Simulation summary

Q: What does PET-OMat-S (machine-learned potential) give for V2CrTi [P4/mmm]?
A: The bulk modulus B0 is 156 GPa.

Q: What does PBEsol give for BeHgZn₂S₃Se [Cm, No. 8]?
A: The bulk modulus B0 is 70 GPa.

Task: estimate the PET-OMat-S (machine-learned potential) result for ordered Hf₀.₅Ti₀.₅SiC₂ [P3m1, No. 156].
Answer: bulk modulus B0 169 GPa

Q: What does LDA give for K2ScH5 [P4/mmm] (on the lattice of K2AlH5)?
A: The bulk modulus B0 is 38 GPa.

Q: What does PET-MAD-S 1.6+D3(BJ) (machine-learned potential) give for ordered Cd₀.₄Hg₀.₆Te [R3m, No. 160]?
A: The bulk modulus B0 is 41 GPa.

Q: What does PET-OMAD-S (machine-learned potential) give for NbPtPb [P6̄2m, No. 189]?
A: The bulk modulus B0 is 154 GPa.

Q: What does r2SCAN give for Mo3Pt2Cu3 [R32]?
A: The bulk modulus B0 is 201 GPa.

Q: What does PBEsol give for MgPt₂Ni [P4/mmm, No. 123] (ferromagnetically ordered)?
A: The bulk modulus B0 is 183 GPa.

Q: What does MACE-MPA-0 (machine-learned potential) give for Ta₄Fe₂NiPdSn₄ [I4̄, No. 82]?
A: The bulk modulus B0 is 188 GPa.

Task: estimate the r2SCAN result for Cu4NiAl5 [P4/mmm].
Answer: bulk modulus B0 144 GPa

Q: What does MACE-MPA-0 (machine-learned potential) give for LaSnSbO₆ [P3̄1m, No. 162]?
A: The bulk modulus B0 is 104 GPa.

Task: estimate the PBEsol result for Cr₆WSi [Pm3̄, No. 200].
Answer: bulk modulus B0 265 GPa

Q: What does PBEsol give for CuScSe₂ [P3m1, No. 156]?
A: The bulk modulus B0 is 80 GPa.

Q: What does SevenNet-0 (machine-learned potential) give for VCo₅Cu₂ [I4/mmm, No. 139]?
A: The bulk modulus B0 is 168 GPa.

Task: estimate the PET-OMat-S (machine-learned potential) result for Cr₄RhPt [F4̄3m, No. 216].
Answer: bulk modulus B0 228 GPa

Task: estimate the MACE-MPA-0+D3(BJ) (machine-learned potential) result for ScPb2TaO6 [P21/c].
Answer: bulk modulus B0 162 GPa